Simulation summary

Within optB88-vdW//rev-vdW-DF2, the dissociation of adsorbed HCOOH into CHOH* and O* on Ru(0001) bearing 2.9 trimethylenemethane per nm² (1.02 nm² cell, tmm: trimethylenemethane) (remark: the same calculation in rev-vdW-DF2 missed its lab check on clean surfaces' barriers; an adsorbed state may be short-lived; the barrier may be too high, as the path starts above the reactants' lowest state) is found to have a transition-state energy relative to the separately adsorbed products of 1.21 eV. N2H4* → NH2NH* + H* on Mo(321) precovered with 3.0 (CH3)3CN/nm² (lateral cell area: 1.67 nm²) was studied in optB88-vdW//rev-vdW-DF2 (remark: the same calculation in rev-vdW-DF2 missed its lab check on clean surfaces' barriers; the layer rearranges into a lower form than its reference; the layer has a lower arrangement that the search missed; the search may have missed a lower arrangement of the layer), where its transition-state energy relative to the separately adsorbed products equals 1.76 eV. SiH3CH3* → SiH2CH3* + H* on Cl-precovered Ni/Si-terminated NiSi(111) (6.9 Cl/nm²) (1.16 nm² cell) was studied in rev-vdW-DF2 (remark: this method missed its lab check on clean surfaces' barriers; the layer rearranges into a higher form than its reference, and a lower one may exist; the saddle has no imaginary mode on a rigid slab; the surface itself rearranges), where its transition-state energy relative to the separately adsorbed products equals 0.56 eV. the reaction SiH2Cl2* → SiH2Cl* + Cl* on Si-terminated NbSi2(10-12) precovered with 6.5 Br per nm² (1.53 nm² cell) was studied in rev-vdW-DF2 (remark: this method missed its lab check on clean surfaces' barriers; the surface itself rearranges; the layer rearranges into a higher form than its reference, and a lower one may exist; only an estimate, as no saddle converged), where its transition-state energy relative to the separately adsorbed products equals 0.77 eV and its energy of the activated complex relative to the reactant in the gas phase equals 0.81 eV.